Computed values

In3Zr4SnTe4 in P-4m2
functional: DFT (r2SCAN)
density ρ: 7.61 g/cm^3
ΔE vs. competing phases: 27 meV/atom
cohesive energy per atom: 4.25 eV atom⁻¹
density of states at the Fermi level: 0.34 per eV per atom

CuBr(110)/Sc2Se3(001)
functional: r2SCAN+rVV10 with HSE06 band edges
valence-band edge of CuBr above that of Sc2Se3: -0.282 eV
conduction-band edge of CuBr above that of Sc2Se3: 0.656 eV

tetragonal ZrReSi (zirconium rhenium silicide) in P4122, (100) facet
functional: DFT (r2SCAN)
surface energy per unit area: 1.86 J/m^2

cubic ZnS(110) on B6As(10-11)
functional: r2SCAN+rVV10
closest atomic contact across the interface: 1.93 Å
interface dipole barrier: -1.22 eV

Fm-3m MgO(100) on P4/nmm LaOF(001)
functional: r2SCAN+rVV10 with HSE06 band edges
valence-band edge of MgO above that of LaOF: 0.898 eV
conduction-band edge of MgO above that of LaOF: 1.20 eV

Ni2Ge/CdSe(0001)
functional: r2SCAN with HSE06 band edges
remark: this method failed a lab check: a barrier's change between two contacts on one III–V crystal; this method failed a lab check: a barrier's change between two nitrides or other such compounds on Si or Ge
n-type Schottky barrier height: -0.413 eV
p-type Schottky barrier height: 1.83 eV

DyH2(111) on BeO(11-20)
functional: r2SCAN+rVV10
remark: this method failed a lab check: work of separation
ideal work of separation (W_sep): 1.29 J/m^2

Al(100) on YZn(100)
functional: r2SCAN+rVV10
ideal work of separation (W_sep): 2.38 J/m^2
closest atomic contact across the interface: 2.87 Å
Φ(Al) − Φ(YZn): 1.10 eV

Pt(110) on cubic Pr2O3(110)
functional: r2SCAN+rVV10
closest atomic contact across the interface: 2.04 Å
interface dipole barrier: 2.96 eV

Au(111) on BaWO4(112), fit 3
functional: r2SCAN+rVV10
remark: this method failed a lab check: work of separation
ideal work of separation (W_sep): 0.533 J/m^2

SnS2(0001)/ZrS2(0001)
functional: r2SCAN+rVV10 with HSE06 band edges
valence-band edge of SnS2 above that of ZrS2: -0.479 eV
conduction-band edge of SnS2 above that of ZrS2: 0.133 eV

tetragonal DyCu2Si2 (dysprosium copper silicide) in I4/mmm
functional: r2SCAN+rVV10
interfacial adhesion work W_adh with Cu(001) at the r²SCAN+rVV10 level: 3.13 J/m^2
γ_int with Cu(001) (r²SCAN+rVV10): 0.73 J/m^2
W_ad/W_coh with Cu(001) (r²SCAN+rVV10): 0.76